Computed values

[DFT-r2SCAN] InGaZnO₄ in a low-density amorphous state at 4.75 g/cm³, O atom (bonded to 1 In, 1 Ga and 1 Zn; 3.16 Å from the defect) at an O vacancy holding one H (charge -1; as H on metal; the missing O was bonded to 2 In and 1 Zn; nearest metals In at 2.1 Å, In at 2.1 Å, Zn at 2.2 Å, Zn at 2.7 Å and Zn at 3.6 Å) (remark: not checked against measurements; a learned potential made the glass; metals trap two of the electrons, and in HSE06 such forms are almost never as stable as charge +1; without the cell's charged background, about 0.2 eV higher per unit of positive charge; with the core hole its sign may differ): O 1s binding energy shift in the initial-state approximation, relative to the O mean in the pristine film = 0.11 eV, initial-state oxygen 1s core-electron binding energy minus that of the same atom without the defect = -0.28 eV